Calculated properties

Compound & System & Functional & Remark & In 3d core-level binding energy shift relative to the In average in the defect-free film [eV] \\
\hline
amorphous In-Ga-Zn oxide (In:Ga:Zn = 3:1:1) & In atom (neighbours O at 2.13, 2.16, 2.20, 2.26 and 2.57 Å; H at 1.79 Å; nearest metal Ga at 3.01 Å; 1.79 Å from the defect) at interstitial H (charge -1; as H on metal; nearest metals In at 1.8 Å, Ga at 1.8 Å, In at 3.1 Å, Ga at 3.1 Å and In at 3.4 Å) & r2SCAN ΔSCF & not checked against measurements; a learned potential made the glass; usually not the lowest form at this charge; without the cell's charged background, about 0.2 eV higher per unit of positive charge & -0.27 \\